First-principles data

- encounter complex for gas-phase conversion of MoH$_2$(O)Cl$_2$ and AlH$_3$ into MoH$_3$(O)Cl and AlH$_2$Cl by ligand exchange, multiplicity = 1: ωB97X-D3(BJ) Mo-Cl distance (bond that the reaction breaks) 2.27 Å, Mo-Cl Mayer bond order (bond that the reaction breaks) 1.10, Al-H distance (bond that the reaction breaks) 1.77 Å, Al-H Mayer bond order (bond that the reaction breaks) 0.38, Mo-H distance (bond that the reaction forms) 1.81 Å, Mo-H Mayer bond order (bond that the reaction forms) 0.55
- product complex for the gas-phase ligand-exchange reaction MoCl$_5$ + In(CH$_3$)$_3$ → Mo(CH$_3$)Cl$_4$ + In(CH$_3$)$_2$Cl, spin multiplicity 2: ωB97X-D3(BJ) Mo-Cl distance (bond that the reaction breaks) 2.57 Å, Mo-Cl Mayer bond order (bond that the reaction breaks) 0.63, In-C distance (bond that the reaction breaks) 3.71 Å, In-C Mayer bond order (bond that the reaction breaks) 0.00, Mo-C distance (bond that the reaction forms) 2.12 Å, Mo-C Mayer bond order (bond that the reaction forms) 1.11
- the product complex of the gas-phase abstraction MoCl4 + GeH3 → MoCl3 + GeH3Cl, quartet: ωB97X-D3(BJ) Mo-Cl distance (bond that the reaction breaks) 2.59 Å, Mo-Cl Mayer bond order (bond that the reaction breaks) 0.41, Ge-Cl distance (bond that the reaction forms) 2.22 Å, Ge-Cl Mayer bond order (bond that the reaction forms) 0.78
- homogeneous gas-phase protolytic reaction between Mo(OH)$_2$Cl$_3$ and H$_2$O producing Mo(OH)$_3$Cl$_2$ and HCl: ωB97X-D3(BJ) Mo-Cl distance (reacting bond in the first reactant) 2.38 Å, Mo-Cl Mayer bond order (reacting bond in the first reactant) 0.91, Hirshfeld charge on the Mo in the first reactant 0.81 e, H-O distance (reacting bond in the second reactant) 0.96 Å, H-O Mayer bond order (reacting bond in the second reactant) 1.00